{"compound": "InGaPAs(010) surface", "space_group": "Cm", "system": "4.1 Å film", "method": "HSE06@PBE", "VBM depth below vacuum [eV]": 5.70}
{"compound": "Bi2Sb2Se3Te3", "system": "freestanding sheet", "method": "PBE", "remark": "doubtful", "VBM depth below vacuum [eV]": 5.41}
{"compound": "Cs2NiO2(110) surface", "space_group": "I4/mmm", "system": "9.2 Å film", "method": "PBE+U", "VBM depth below vacuum [eV]": 3.64}
{"compound": "GeSiC2(110) surface", "space_group": "I-42d", "system": "6.4 Å film, hydrogen-capped", "method": "PBE", "VBM depth below vacuum [eV]": 4.90}